Calculations on W3Mo3Al2C4 (P-3m1) with SOGGA yield a formation enthalpy of -0.01 eV per atom. Calculations on Li$_{6}$Po$_{2}$Te (Immm, #71) with r2SCAN yield a formation enthalpy of -1.07 eV per atom. With WC, we obtain for AsNP$_{6}$Pt$_{4}$ (P1, #1) (remark: doubtful: it includes the strain energy of another functional's geometry) a formation enthalpy of -0.52 eV per atom. Calculations on ordered Ta$_{1.5}$Nb$_{1.5}$Ir (Pmm2, #25) with HSE06 (remark: doubtful: it includes the strain energy of another functional's geometry) yield a formation enthalpy of -0.58 eV per atom. Calculations on CaO$_{3}$Ta (R3c, #161) with MS-PBEl (remark: doubtful: it includes the strain energy of another functional's geometry) yield a formation enthalpy of -2.72 eV per atom. Calculations on PdSrZn$_{4}$ (F$\bar{4}$3m, #216) with PBEsol yield a formation enthalpy of -0.29 eV per atom. Calculations on AsGa$_{2}$Ti$_{6}$ (P$\bar{6}$2m, #189) with rSCAN (remark: doubtful: it includes the strain energy of another functional's geometry) yield a formation enthalpy of -0.64 eV per atom. With SG4, we obtain for BaGa$_{4}$Si$_{3}$ (P4/mmm, #123) a formation enthalpy of -0.19 eV per atom. With r2SCAN, we obtain for HfPt$_{8}$Ta$_{3}$ (Immm, #71) a formation enthalpy of -0.90 eV per atom. Calculations on SnBiO2Br (I4mm) with rev-vdW-DF2 yield a formation enthalpy of -1.41 eV per atom. With LDA, we obtain for Zn2AlGa3O8 (R-3m) a formation enthalpy of -2.33 eV per atom. With HSE06, we obtain for Hf$_{2}$Rh$_{3}$Y (P4/mmm, #123) a formation enthalpy of -1.05 eV per atom. Calculations on Sn2TiSe6 (C2/m) with MS-B86bl (remark: doubtful: it includes the strain energy of another functional's geometry) yield a formation enthalpy of -0.49 eV per atom. Calculations on Ge$_{2}$S$_{2}$Sb$_{2}$Te$_{3}$ (R3m, #160) with OFR2 (remark: doubtful: it includes the strain energy of another functional's geometry) yield a formation enthalpy of -0.10 eV per atom. Calculations on ordered Mg$_{0.25}$Cd$_{0.25}$Hg$_{0.5}$Te (P$\bar{4}$2m, #111) with r2SCAN yield a formation enthalpy of -0.50 eV per atom. With PBEsol, we obtain for BaCuO$_{4}$ (P$\bar{1}$, #2) a formation enthalpy of -1.22 eV per atom. With GAM, we obtain for ordered In$_{0.8}$Al$_{0.2}$Sb (I$\bar{4}$m2, #119) a formation enthalpy of 0.04 eV per atom. With HSE06, we obtain for Se$_{6}$TaTiZr (P3m1, #156) (remark: doubtful: it includes the strain energy of another functional's geometry) a formation enthalpy of -1.21 eV per atom. With r2SCAN, we obtain for ordered MgMnSi$_{0.75}$Ge$_{0.25}$ (I4mm, #107) (remark: not the ground state) a formation enthalpy of -0.23 eV per atom. With r2SCAN, we obtain for Al$_{3}$Ru$_{2}$Ta (P4mm, #99) a formation enthalpy of -0.61 eV per atom. Calculations on TiZr2S6 (C2/m) with vdW-DF2 yield a formation enthalpy of -1.67 eV per atom. Calculations on Fe$_{5}$Mn$_{3}$ (R32, #155) with r2SCAN+rVV10 yield a formation enthalpy of 0.23 eV per atom. With r2SCAN, we obtain for B$_{4}$W (P6$_{3}$/mmc, #194) a formation enthalpy of -0.24 eV per atom. With optB88-vdW, we obtain for Si$_{4}$SrY (I$\bar{4}$m2, #119) a formation enthalpy of -0.41 eV per atom.